Simulation summary

Task: estimate the transition-state theory on r2SCAN+rVV10 (no better than guessing on published processes) result for the initial uptake of tricarbonyl(trimethylenemethane)ruthenium after the inhibitor 1,2,4-triazole (100 Pa; a full layer wherever it stays) on Ru(0001) (bare) versus SiOCH, represented by methylated amorphous SiO<sub>2</sub> with 2.8 Si–CH<sub>3</sub> and 1.4 OH per nm² (10 Pa precursor partial pressure) (remark: this method missed its lab check on sticking probabilities; first steps on ideal surfaces, not a film's selectivity; one patch of a glass that a learned potential made; the limits are for a further step that takes 1 s or no time; the slab may have a lower form; this approach missed its lab check on selectivity; uptake on Ru(0001) may be too high; uptake on SiOCH may be too low).
Answer: lower limit of the common logarithm of the Ru(0001)-to-SiOCH uptake-rate ratio at 250 °C 3.1, lower limit of the common logarithm of the Ru(0001)-to-SiOCH uptake-rate ratio at 350 °C 0.5, upper bound on log10 of the uptake-rate ratio, Ru(0001) to SiOCH, at 250 °C 4.5 and upper bound on log10 of the uptake-rate ratio, Ru(0001) to SiOCH, at 350 °C 6.3